DFT results

Compound & Space group & System & Functional & Remark & Formation energy [eV] \\
\hline
Ba$_{2}$NiO$_{4}$ & I4/mmm & neutral vacancy on the oxygen sublattice (next to 1 Ni), relative to the pure elements, supercell of 35 atoms & r²SCAN+rVV10 & - & 0.7 \\
ZrNi$_{2}$Cu & I4/mmm & neutral zirconium-on-nickel antisite, relative to the pure elements, supercell of 32 atoms & SOGGA & doubtful: it includes the strain energy of another functional's geometry & 1.7 \\
Si3C & P-3m1 & neutral Si vacancy (next to 4 Si), 32-atom cell, Si-rich & PBEsol+D3(BJ) & doubtful: it includes the strain energy of another functional's geometry & 0.6 \\
Sr$_{6}$PtBi$_{2}$ & P-62m & neutral vacancy on the strontium sublattice (11-fold site), relative to the pure elements, supercell of 27 atoms & DFT (PBEsol) & - & 1.2 \\
V$_{3}$P & Pm-3n & neutral vacancy on the vanadium sublattice, V-rich limit, 32-atom supercell & DFT (PBEsol) & - & 2.5 \\
Sc2PBi & R-3m & neutral O interstitial, 28-atom cell, from the pure elements & r2SCAN meta-GGA & - & -1.7 \\
CsRb$_{2}$BiF$_{6}$ & R3 & neutral hydrogen interstitial, relative to the pure elements, supercell of 40 atoms & DFT (PBEsol) & doubtful & 1.6 \\
Hf$_{2}$PtSe$_{4}$Te$_{2}$ & - & neutral tellurium-on-selenium antisite (site 2 of 4) in a sheet, relative to the pure elements, supercell of 27 atoms & PET-MAD-S 1.6 (machine-learned potential) & - & 0.6 \\
RbGeO$_{6}$I & P312 & neutral argon interstitial, relative to the pure elements, supercell of 27 atoms & DFT (PBEsol) & - & 1.1 \\
In7P4Sb3 & P1 & neutral Sb vacancy (site 1 of 3), 28-atom cell, from the pure elements & SevenNet-0 (machine-learned potential) & - & 1.2 \\
MnPd$_{2}$Ga & I4/mmm & neutral palladium-on-manganese antisite, relative to the pure elements, supercell of 32 atoms & SevenNet-l3i5 (machine-learned potential) & - & -0.1 \\
NaIn3 & Pm-3m & neutral In vacancy, 32-atom cell, In-rich & DFT (PBEsol) & - & 0.6 \\
VMo$_{2}$ & I4/mmm & neutral hydrogen interstitial, Mo-rich limit, 27-atom supercell & r2SCAN meta-GGA & - & 0.1 \\
Y$_{2}$TeSe & P6$_{3}$/mmc & neutral yttrium self-interstitial, relative to the pure elements, supercell of 32 atoms & r2SCAN meta-GGA & - & 4.4 \\
Ba$_{3}$Mn$_{2}$WO$_{9}$ & P-3m1 & neutral vacancy on the oxygen sublattice (next to 1 Mn and 1 W), relative to the pure elements, supercell of 30 atoms & r²SCAN+rVV10 & doubtful: it includes the strain energy of another functional's geometry & 5.1 \\
Y$_{2}$HfP$_{3}$ & I4/mmm & neutral vacancy on the yttrium sublattice, relative to the pure elements, supercell of 30 atoms & PET-OMAD-S (machine-learned potential) & - & 5.0 \\